{"compound": "MoPBr", "system": "neutral phosphorus antisite on the bromine site (PBr) in a sheet, 36-atom cell, from the pure elements", "method": "r2SCAN", "formation energy [eV]": 0.10}
{"compound": "zinc-blende InAs", "space_group": "F-43m", "system": "neutral arsenic vacancy (VAs), 32-atom cell, As-rich", "method": "PET-OMat-S (machine-learned potential)", "formation energy [eV]": 2.19}
{"compound": "tetragonal WSi2", "space_group": "I4/mmm", "system": "neutral Si vacancy, under -0.5% of biaxial strain in the (001) plane, 27-atom cell, W-rich", "method": "PBEsol", "formation energy [eV]": 2.09}
{"compound": "ordered AlSb0.75As0.25", "space_group": "P-43m", "system": "neutral antimony antisite on the aluminum site (SbAl), 32-atom cell, from the pure elements", "method": "PET-OMat-S+D3(BJ) (machine-learned potential)", "formation energy [eV]": 1.60}
{"compound": "SbSI", "space_group": "Pnma", "system": "neutral lithium interstitial (Li_i), 24-atom cell, from the pure elements", "method": "rSCAN", "remark": "doubtful: it includes the strain energy of another functional's geometry", "formation energy [eV]": -0.49}
{"compound": "α-B", "system": "neutral lattice vacancy (VB) (7-fold site), 48-atom cell, from the pure elements", "method": "PBEsol", "formation energy [eV]": 3.28}
{"compound": "ThTc2Si2", "space_group": "I4/mmm", "system": "neutral Tc vacancy, under +1.6% of biaxial strain in the (001) plane (on the ordered crystal's own axes), 25-atom cell, from the pure elements", "method": "MACE-MPA-0 (machine-learned potential)", "formation energy [eV]": 1.62}
{"compound": "GeSi9", "space_group": "R3m", "system": "neutral Si vacancy (site 8 of 9), 40-atom cell, Ge-rich", "method": "PBEsol", "remark": "doubtful", "formation energy [eV]": 3.16}